Simulation summary

Compound, System, Method, Remark, Result
"Ru(0001)-p(2×2)-O (θ = 1/4, hcp sites)", "surface Ru atom (bonded to 9 Ru, and to S of the adsorbate; 1.2 Å below the adsorbate-free surface's top heavy atom) beside intact adsorbed MeSH, 0.99 nm⁻² coverage", r2SCAN ΔSCF on r2SCAN+rVV10 geometries, "its lab check passed, but had no case like this", "core-level Ru 3d5/2 binding energy (from the Fermi level, calibrated to one measured line) 279.65 eV; core-level Ru 3d5/2 binding-energy shift (relative to the substrate's own line) -0.34 eV; initial-state part of the Ru 3d5/2 shift (relative to the substrate's own line) -0.36 eV; final-state (screening) part of the Ru 3d5/2 shift (relative to the substrate's own line) 0.02 eV"
bare RuAl(110), "surface Ru atom (bonded to 6 Al and 4 Ru, and to C and Ga of the adsorbate; 0.2 Å above the adsorbate-free surface's top heavy atom; one of 2 alike) beside intact adsorbed GaMe3, coverage 1.00 per nm²", PBEsol ΔSCF on r2SCAN+rVV10 geometries, "its lab check passed, but had no case like this; its calibration, in a metal, may not carry over; at best metastable, as a reacted form is lower", "core-level Ru 3d5/2 binding energy (from the Fermi level, calibrated to one measured line) 278.81 eV"